First-principles data

Q: What does r²SCAN give for Ag2PdRuF8 [P-1]?
A: The rms displacement of Ru along the a axis at 298 K is 0.119 Å, the rms vibrational amplitude of Ru in the b direction at 298 K is 0.121 Å, the root-mean-square displacement of ruthenium along the c axis at 298 K is 0.101 Å, the rms displacement of F along the a axis at 298 K is 0.188 Å, the rms vibrational amplitude of F in the b direction at 298 K is 0.190 Å and the root-mean-square displacement of fluorine along the c axis at 298 K is 0.152 Å.

Task: estimate the r²SCAN result for D022 TaAl3 [I4/mmm, tetragonal] (600 K) (remark: metallic, and in good metals electrons carry most of the heat; by r2SCAN, their part is 30 W/(m K) at 300 K; the lattice part leaves out scattering by electrons, so may be too high).
Answer: phononic part of the thermal conductivity for heat flow along the crystallographic a axis 13 W m-1 K-1, lattice contribution to the b-axis thermal conductivity 13 W m-1 K-1 and κL,c 7.7 W m-1 K-1

Q: What does r²SCAN give for PrZnSbO [P4/nmm] (at 300 K)?
A: The κL along a in a single 100 nm grain is 3.4 W m-1 K-1, the grain-interior phonon thermal conductivity parallel to b at 100 nm grain size is 3.4 W m-1 K-1 and the lattice contribution to the thermal conductivity along c within one grain of size 100 nm is 1.1 W m-1 K-1.

Q: What does r²SCAN give for Ag2GeS3 [Cc, monoclinic] (remark: without LO-TO splitting)?
A: The top zone-centre optical mode is 414 1/cm.

Task: estimate the r²SCAN + spin-orbit coupling result for Ba6BiP3 [P2_1/m, monoclinic] (remark: The undoped crystal's own electrons and holes change the coefficient by 10 μV/K or more up to 10¹⁸ per cm³ at 600 K and up to 10¹⁹ at 900 K, and the second set's often at heavier doping and lower temperature too. Those values hang on the gap, and on giving electrons and holes the same relaxation time. r2SCAN usually makes a gap too narrow. HSE06 gives these bands a gap of 0.78 eV).
Answer: thermoelectric power of the undoped crystal at 300 K with density-of-states scattering -293 μV/K, thermoelectric power of the undoped crystal at 600 K with density-of-states scattering 100 μV/K and thermoelectric power of the undoped crystal at 900 K with density-of-states scattering 178 μV/K

Q: What does r²SCAN give for C15 HoIr2?
A: The ρ(300 K) is 77.0 μΩ cm.

Task: estimate the r²SCAN result for La3BeCrS7 [P63].
Answer: root-mean-square displacement of lanthanum along the c axis at 298 K 0.105 Å, √⟨u_⊥c²⟩ of La at 298 K 0.088 Å, root-mean-square displacement of beryllium along the c axis at 298 K 0.093 Å, √⟨u_⊥c²⟩ of Be at 298 K 0.106 Å, root-mean-square displacement of chromium along the c axis at 298 K 0.080 Å and √⟨u_⊥c²⟩ of Cr at 298 K 0.079 Å

Task: estimate the r²SCAN+U result for CrZrTaO6 [P42nm] (at 600 K).
Answer: phononic part of the thermal conductivity for heat flow along the crystallographic a axis 4.3 W m-1 K-1, lattice contribution to the b-axis thermal conductivity 4.3 W m-1 K-1 and κL,c 4.6 W m-1 K-1